Computed values

DFT (r2SCAN) predicts that orthorhombic Ir₂SnSb₄Te [Pnnm] (temperature: 900, doping: 20) has a Fermi surface complexity factor at 900 K for an electron concentration of 10²⁰ cm⁻³ of 1.0, an n-type PF_best/PF_worst at 900 K and the optimal doping for the best axis of 1.4, a Fermi surface complexity factor at 900 K for a hole concentration of 10²⁰ cm⁻³ of 0.4, a thermoelectric power factor (PF) anisotropy ratio, best/worst axis, with hole doping optimised for the best axis (T = 900 K) of 1.2 and a two-signed thermoelectric power at T = 900 K of -129 uV/K.